First-principles data

formula, symmetry, system, method, remark, result
TlBiTe2, "R-3m, #166", tellurium-on-bismuth antisite (TeBi), r2SCAN+rVV10 with HSE06 band edges, further charges may be stable, (+1/−1) level relative to the valence band maximum 0.56 eV; (+1/−1) level's depth below the conduction band minimum 0.10 eV
NiAs-type MnBi, -, "(0001) surface, half a plane of Bi termination above Mn", DFT-r2SCAN, -, specific surface energy 0.80 J/m²